Calculated properties

| compound | case | method | remark | result |
|---|---|---|---|---|
| gas-phase reaction SnF3(OH) → SnF2(OH) + F | - | a collision-limit estimate on r²SCAN-D4//PBE0-D3(BJ) | not checked against measurements | upper bound on log10(k∞/s⁻¹) at 200 °C -31.6; upper bound on log10(k∞/s⁻¹) at 300 °C -23.0; upper bound on log10(k∞/s⁻¹) at 400 °C -17.0 |
| Si-terminated MoSi2(10-11) slab (hexagonal bulk structure) with HCHO adsorbed | - | r²SCAN+rVV10//rev-vdW-DF2 | the same calculation in rev-vdW-DF2 missed its lab check | Ead (negative = bound) -2.20 eV; E_form (ref. CH4(g), H2O(g), H2(g)) 0.41 eV |
| anatase TiO2 supercell of 16 formula units with 1 Sr substituting for Ti and 2 F for O | lowest arrangement found, stress-free, space group P-4m2, the ideal anatase cell's axes a ≤ b | PBEsol on r²SCAN+rVV10 geometries | this method missed its lab check | optical dielectric constant ε_opt (E ∥ a) 6.17; high-frequency relative permittivity ε∞ in the b direction 6.17; optical permittivity ε∞ along c 5.82 |
| step RhCl(CO)2* + H* → Rh(CO)2* + HCl* on Rh(111) with a preadsorbed H coverage of 11.9 nm⁻² | 1.01 nm² cell | harmonic transition-state theory on optB88-vdW//rev-vdW-DF2 | the same calculation in rev-vdW-DF2 missed its lab check on clean surfaces' barriers; no saddle was found on the path; may be too fast, as any rise to the separated fragments isn't counted | 200 °C forward rate constant per site at unit coverages, log10(k/s⁻¹) 1.9; 300 °C forward rate constant per site at unit coverages, log10(k/s⁻¹) 4.4; 400 °C forward rate constant per site at unit coverages, log10(k/s⁻¹) 6.2 |